First-principles data

Compound & Space group & Case & expt. & Method & Result \\
\hline
K3V(O2)4 & I-42m & - & - & r²SCAN & ρ 2.88 g/cm³; cohesive energy per atom 3.93 eV/atom \\
AcCu$_3$Mn$_4$O$_{12}$ & Im-3 & - & - & r²SCAN & formation energy per atom -1.88 eV/atom \\
Rb$_2$PtH$_6$ & Fm-3m & - & - & HSE06 & calculated smallest valence-to-conduction band separation at the same k-point 5.05 eV \\
KPdCrF6 & R-3m & transition: Néel & - & PBE force theorem, mean field & MFA Néel temperature from force-theorem J$_{ij}$ 747 K \\
EuPt$_2$Al$_2$ & I4/mmm & - & - & r²SCAN & largest site-resolved magnetic moment 6.76 Bohr magnetons; magnetization 0.00 T; abs(P(E$_F$)) 0.0 %; energy by which FM order is favored over the best competing order -21 meV per magnetic atom \\
ErAlSi & Cmcm & - & ErAlSi (α-ThSi2 type, I41/amd): density = 5.689 g/cm³ (powder, X-ray density, X-ray Rietveld refinement) & r²SCAN & ρ 6.48 g/cm³; energy relative to the most stable decomposition products -10 meV atom⁻¹; electronic density of states at the Fermi level N(E$_F$) 0.27 per eV per atom \\
BaCu$_2$O$_3$ & I4$_1$/amd & - & - & a test of r²SCAN's magnetic order (no splitting calculated) & mean AM spin splitting at the HSE06 level 0.000 eV \\
Ag3FeCl6 & R-3 & - & - & r²SCAN+rVV10 & ρ 4.49 g/cm³; energy relative to the most stable decomposition products 10 meV atom⁻¹; cohesive energy per atom 3.09 eV/atom \\